First-principles data

r²SCAN run on Mg5Au2Cd4 [C2/m], neutral missing cadmium atom (VCd), Cd-rich growth conditions finished: formation energy E_f = 0.42 eV
HSE06 run on pyrite-type MgSe2 [Pa-3], neutral missing selenium atom (VSe), Se-rich growth conditions finished: formation energy E_f = 1.28 eV
r²SCAN run on Zr4TiN5 [C2/m], neutral N vacancy, N-rich finished: formation energy E_f = 3.30 eV
r²SCAN run on quaternary Heusler VFeCoAl [F-43m], neutral missing cobalt atom (Va_Co), Co-rich growth conditions finished: formation energy E_f = 1.75 eV